Computed values

We ran HSE06 hybrid DFT on CuMgTeI in P-421m and found that its calculated least direct gap is 2.70 eV and its density is 4.55 g/cm³.

We ran r2SCAN meta-GGA on the copper magnesium oxide CuMg4O5 in #58 and found that its calculated least direct gap is 1.30 eV.

We ran r2SCAN meta-GGA on the potassium lithium sulfide KLiS4 in #15 and found that its calculated least direct gap is 2.35 eV.

When MgCdZnTeO6 in #33 is calculated with HSE06 hybrid DFT, the calculated least direct gap is 3.27 eV.